Compound & Symmetry & System & Method & Remark & Result \\
\hline
β-silicon nitride & - & hydrogen–boron complex (H_{i}–B_{Si}), total magnetic moment 0 μB for q = 0 and 1 μB for q = -1, metastable configuration at q = -1 & r²SCAN & it has rearranged away from the named sites; one charge is never the lowest (negative U); one vibration describes it poorly; such values missed their lab check & HR factor, q = 0, starting at the q = -1 geometry 14; effective phonon energy ħΩ in charge state 0, along the 0/-1 configuration coordinate 102 meV; effective phonon energy ħΩ in charge state -1, along the 0/-1 configuration coordinate 111 meV; emission bandwidth at 0 K for hole capture by a center of charge -1 0.62 eV \\
HCHO(ads) → HCO(ads) + H(ads) on the Pt(111) surface & - & - & harmonic transition-state theory on optB88-vdW//rev-vdW-DF2 & the same calculation in rev-vdW-DF2 missed its lab check on barriers & log10 kf(200 °C) in s⁻¹ 11.7; log10 kf(300 °C) in s⁻¹ 11.9; log10 kf(400 °C) in s⁻¹ 12.1; log10 of the reverse reaction rate per site in s⁻¹ at unit coverages and 300 °C 2.9; log10 of the reaction probability per incident gas molecule at 300 °C -0.5 \\
gaseous RhBr3⁻ & - & quartet, anion of: rhodium tribromide & ωB97X-D3(BJ) & a ground state's spin is unsure & harmonic normal-mode frequency no. 1 of 6 counted from the lowest 49 cm⁻¹; harmonic normal-mode frequency no. 2 of 6 counted from the lowest 50 cm⁻¹; harmonic normal-mode frequency no. 3 of 6 counted from the lowest 62 cm⁻¹; harmonic normal-mode frequency no. 4 of 6 counted from the lowest 188 cm⁻¹; harmonic normal-mode frequency no. 5 of 6 counted from the lowest 245 cm⁻¹; harmonic normal-mode frequency no. 6 of 6 counted from the lowest 246 cm⁻¹ \\
unsupported (-101) nanosheet comprising 8 cationic layers of m-HfO2 (P21/c) & - & each face losing 1 O per 35 Å² and gaining 2 F for every O lost & r2SCAN+rVV10 & not checked against measurements & distance between cation planes 1 and 2, counting inward from the surface (average of top and bottom faces) 1.843 Å; distance between cation planes 2 and 3, counting inward from the surface (average of top and bottom faces) 2.048 Å; distance between cation planes 3 and 4, counting inward from the surface (average of top and bottom faces) 1.978 Å; distance between cation planes 4 and 5, counting inward from the surface (average of top and bottom faces) 1.970 Å \\
amorphous ternary oxide containing indium and zinc in a mole ratio of 1 to 5 & - & O vacancy (charge +1; the missing O was bonded to 2 In and 2 Zn; nearest metals In at 2.0 Å, Zn at 2.1 Å, In at 2.5 Å, Zn at 2.6 Å and Zn at 3.4 Å) & LAK on r2SCAN geometries & not checked against measurements; a learned potential made the glass; it may ionize in a larger cell; this form is never the stable one in HSE06 & standard deviation of the complete electron paramagnetic resonance line shape from hyperfine coupling to indium, gallium and hydrogen nuclei 415.9 mT; residual In, Ga and H hyperfine-induced ESR width without the dominant nucleus (SD of the full spectrum about its centre) 14.1 mT; effective fraction of the ~150-atom cell over which the spin is delocalised (participation ratio) 0.051 \\
clean TiSi2(001) with the C54 structure & - & inhibitor layer of (dimethylamino)trimethylsilane (bound by SiMe3(NMe2) → SiC3H9* + C2H6N*), A = 1.57 nm², θ = 0.6 molecules nm⁻² & r2SCAN+rVV10 & the slab has a lower form & work function (WF) 3.25 eV \\
an isolated pair of neutral F and Ca atoms & - & lowest electronic state found, relative to the separate atoms & scalar-relativistic ωB97M-V & not checked against measurements & V(r = 0.4 Å) 843.8 eV; V(r = 0.45 Å) 633.3 eV; V(r = 0.5 Å) 472.5 eV; V(r = 0.6 Å) 258.9 eV; V(r = 0.7 Å) 144.1 eV; V(r = 0.8 Å) 83.31 eV \\
Ni3Si & Pm-3m & F migration by the interstitial mechanism, at the highest saddle for diffusion in three dimensions, F next to 4 Ni and 2 Si & r²SCAN & - & QTAIM atomic charge q(F) -0.80 e; QTAIM atomic basin volume of F 7.8 Å3 \\
gas-phase dissociative ionization e⁻ + Mo(MeCp)(CO)2(NO) → Mo(MeCp)(CO)2 + NO⁺ + 2 e⁻ & - & - & r2SCAN-D4//ωB97X-D3(BJ) & not checked against measurements & 0 K thermochemical threshold energy 13.37 eV \\
the gas-phase reaction SnCl3(acac) → SnCl3 + acac & - & acac: acetylacetonato & PBE0-D3(BJ) & - & minimum Sn-O distance to the leaving ligand in the reactant 2.052 Å; longest Sn–O distance to the leaving group in the reactant 2.122 Å; total Mayer-Wiberg bond order to the leaving ligand 0.88; Σq_Bader over the atoms of the leaving ligand, reactant state -0.60 e; De to unrelaxed fragments 378 kJ mol⁻¹ \\
one Zn adatom on free-standing monolayer h-BN with a four-atom hole (one N and its three neighbours) whose 6 rim atoms are replaced by O & - & adatom at its adsorption site, supercell with 68 sheet atoms & HSE06+rVV10 on r2SCAN+rVV10 geometries & - & E_HOMO vs. vacuum level on the side with the atom -5.41 eV; LUMO energy referenced to vacuum at the atom-bearing face -1.18 eV \\
reaction CHCHCHCHCCHC* + O* → CCHCHCHCCHC* + OH* on the Ir(111) surface & - & - & RPBE//rev-vdW-DF2 & not checked against measurements & ΔE_rxn (species adsorbed separately) 0.10 eV \\
electron ionization of gaseous TiBr with loss of a neutral bromine atom to leave Ti⁺ + 2e⁻ & - & - & PBE0-D3(BJ)//ωB97X-D3(BJ) & not checked against measurements; includes a large, rough spin-orbit shift & 0 K thermochemical threshold energy 10.49 eV \\
aqueous-phase scission of the aluminum–nitrogen bond in Al(OH)2(H2O)-NHAl(OH)2(H2O) (a molecular model for AlN) by H2SO4 & - & reactants plus 3 explicit H2O, preformed etchant complex conc. 1 M, incoming group attaches to the metal first & r2SCAN-D4/SMD//B3LYP-D4 & this method missed its lab check; includes the metal's uptake of water; the metal may hold too few waters; forms with a further bridge, which can be much lower, were left out & ΔG of the reactant complex vs. separated reactants (25 °C) -39.2 kJ mol⁻¹; free energy of TS1 (Al–O formation with H transfer) relative to the isolated reactants at 25 °C -34.3 kJ mol⁻¹; ΔG(separated reactants → intermediate) at 25 °C, with the bond still intact and a new ligand other than water on the metal -95.5 kJ mol⁻¹; G(TS2) − G(separated reactants) for the Al–N bond-breaking step at 25 °C -7.9 kJ mol⁻¹; ΔG of the product complex vs. separated reactants (25 °C) -102.5 kJ mol⁻¹ \\
H/Si(100)-(2×1) (1 ML, one H per dimer atom) & - & S atom (in F2S; bonded to 2 F, and to 2 Si of the surface) of reacted SF4 (split into F2S (on Si) and 2 × F (on Si)), at a coverage of 0.85/nm² & r2SCAN ΔSCF on r2SCAN+rVV10 geometries & not checked against measurements; other products may be lower; less sure, as electrons probably drifted into a level that the hole pulls down & ΔBE(S 2p3/2) vs. gas-phase SF4 (reference S bonded to 4 F) -8.37 eV; S 2p3/2 BE shift due to final-state effects, referenced to S with 4 bonded F neighbors in SF4 vapor -3.88 eV \\
amorphous-phase InGaZnO4 & - & O atom (bonded to 2 In and 1 Ga; 3.59 Å from the defect) at interstitial H (charge +1; as a hydroxyl; nearest metals In at 2.5 Å, In at 2.7 Å, Ga at 2.7 Å, Ga at 2.9 Å and In at 3.1 Å) & r²SCAN & not checked against measurements; a learned potential made the glass; without the cell's charged background, about 0.2 eV higher per unit of positive charge; with the core hole its sign may differ & O 1s BE shift (initial state only) vs. mean O BE of the defect-free film -0.11 eV; change in the atom's initial-state O 1s binding energy on introducing the defect 0.04 eV \\
HZO (HfZrO4) & Pc & platinum incorporated on the hafnium sublattice (Pt_{Hf}), spin-polarized, total moment 1 μB at charge state -3 and 0 μB at charge state -4 & HSE & it has rearranged away from the named sites; one charge is never the lowest (negative U); the host also self-traps holes; such energies were too low in their lab check & photon energy of vertical emission on hole capture at charge -4, if radiative 2.24 eV; E_opt (vertical), hole photoionization to the valence band from charge -3 5.25 eV \\
gaseous Te(NH2)⁺ & - & triplet, cation of: amidotellurium & PBE0-D3(BJ)//ωB97X-D3(BJ) & the singlet is spin-contaminated, so the true gap may differ much; a ground state's spin is unsure & singlet–triplet electronic energy gap (ES − ET) 0.04 eV \\
Al3Sc & Pm-3m & interstitial O, under 1 bar each of H2O and H2, if no compound forms & PBEsol on rescaled r2SCAN geometries & not checked against measurements; beyond the dilute limit, so only a formal value & log10 of the oxygen solubility (atoms per host atom) at 100 °C 4.0; log10 of the oxygen solubility (atoms per host atom) at 400 °C 1.4; log10 of the oxygen solubility (atoms per host atom) at 800 °C 0.3 \\
hydroxylated α-cristobalite SiO2(101) (4.9 OH/nm², single silanols) & - & etch step (*O)3HfF + HF(g) + H2O(g) → (*O)2HfF2···*OH + H2O(g) (HF adding across the Hf-O back bond, with H2O as the proton's relay; Hf in place of the reacting Si atom), 1.63 nm² surface cell & r2SCAN+rVV10 & this method missed its lab check on barriers; no saddle was found & barrier height above the first point on the reaction path 0.00 eV \\
MoO2Cl2 on clean monoclinic ZrO2(-111) & - & adsorbed as the whole molecule, 0.75 per square nanometre & r2SCAN+rVV10 & at best metastable, as a reacted form is lower in r2SCAN+rVV10 & q_ads (Bader, net) -0.32 e; adsorption-induced vacuum level shift 0.81 eV \\
the reaction CH3* + O* → CH2* + OH* on Mo(321) & - & - & optB88-vdW//rev-vdW-DF2 & the same calculation in rev-vdW-DF2 missed its lab check & barrier height from the separately adsorbed reactants 1.46 eV \\
amorphous In-Ga-Zn-O (In:Ga:Zn = 3:1:1) & - & O atom (bonded to 2 In, 1 Ga and 1 Zn; 2.85 Å from the defect) (the higher in coupling of 2 such) at an O vacancy holding one H (charge -1; as H on metal; the missing O was bonded to 3 In; nearest metals In at 1.8 Å, In at 1.9 Å, In at 2.1 Å, Ga at 3.5 Å and In at 3.7 Å) & LAK on r2SCAN geometries & such values missed their lab check; a learned potential made the glass; it may ionize in a larger cell; metals trap two of the electrons, and in HSE06 such forms are almost never as stable as charge +1 & nuclear quadrupole coupling constant C_Q of ¹⁷O 3.74 MHz \\
α-aluminum oxide & R-3c & hydrogen interstitial (H_{i}), charge 0, spin 1/2, about S6 symmetry, nucleus: O with 4 Al at 1.86 to 1.98 Å and 1 H at 2.03 Å, 2.03 Å from the atom with the most spin, mean of 6 alike & r2SCAN on HSE06 geometries & this charge is never the stable one; in a test radical the isotropic part was over 25% off the all-electron value & Fermi contact hyperfine coupling a_iso of ¹⁷O -42.2 MHz; anisotropic ¹⁷O hyperfine coupling constant b (A∥ = a + 2b) -9.75 MHz \\
gas-phase dissociation Ru(allyl)2(CO) → Ru(allyl)(CO) + allyl & - & - & PBE0-D3(BJ)//ωB97X-D3(BJ) & not checked against measurements & dissociation energy at 0 K 2.78 eV \\
reaction of [Ga(H2O)6]³⁺ with C3H4N2 in water to yield [Ga(C3H4N2)(H2O)5]³⁺ and H2O & - & ligand, in any protonation state: pyrazole & ωB97M-V/C-PCM//B3LYP-D4 with no outer waters & the same calculation in ωB97M-V/SMD missed its lab check & lg K for complex formation at 25 °C 6.3 \\
peroxide defect formed by hole self-trapping (charge state +2) in a-In2O3 & - & on atoms no more than a few Å from an O site at the VB top that originally had 2.05 Å, 2.07 Å and 2.08 Å bonds to In & DD-PBE0 & a learned potential made the glass; not checked against measurements, and a related check on crystals missed; one site in one model; includes a lasting rearrangement of the glass & transition level ε(2+/0) measured down from the CBM 1.37 eV; transition level ε(2+/0) measured from the VBM 1.30 eV \\
near-interface Fe_In defect in a-Al2O3/In2O3(001) (bixbyite) & - & 3.7 Å deep in bixbyite-phase In2O3, relative to interface 1 & HISS & one site in one model; the same calculation in HSE06 missed its lab check & EV-referenced ε(+1/0) of bixbyite In2O3 0.59 eV \\
copper dialuminide (CuAl2) & I4/mcm & self-supporting film (orientation (100), thickness 0.8 nm), atomic layers: 8, termination: Al on both faces, as-cut spacing to next Al layer: 1.09 Å, temperature: 300 K, transport direction: [010] & RPBE on rescaled r2SCAN geometries & not checked against measurements & ballistic conductance per unit width for a Fermi level shift of -0.2 eV 8.14 G₀/nm; ballistic conductance per unit width for a Fermi level shift of -0.1 eV 7.82 G₀/nm; ballistic conductance per unit width for a Fermi level shift of +0.1 eV 7.50 G₀/nm; ballistic conductance per unit width for a Fermi level shift of +0.2 eV 7.84 G₀/nm \\
the gas-phase reaction Hf(CH3O)(MeCp)2(CH3) + cyclo[NHSiH2NHSiH2] → Hf(NHSiH2NHSiH2CH3)(CH3O)(MeCp)2 & - & second reactant: a molecular model of a silazane ring of two Si; surface modeled: silicon nitride & PW6B95-D3(BJ)//ωB97X-D3(BJ) & not checked against measurements; a structure keeps a stray imaginary mode & enthalpy of reaction at 298 K -138.0 kJ mol⁻¹ \\
(Mg, O)-codoped rock-salt AlN with 4.17% of the cations replaced by Mg and 4.17% of the anions by O & - & relaxed lattice parameters and positions (zero stress), one Al46Mg2N46O2 SQS, no configurational averaging & GGA-PBEsol & not checked against measurements & unit-cell dimension a 4.055 Å \\
InGaZnO4 (space group R3m) doped with 3.1×10²¹ cm⁻³ Ta on 25% of the Ga sites & - & Ga/Zn layer-ordered crystal, periodic neutral dopants, pristine r2SCAN cell, no SOC & TASK on r2SCAN geometries & not checked against measurements & EF − EC (undoped host with the same number of electrons in jellium) 1.933 eV \\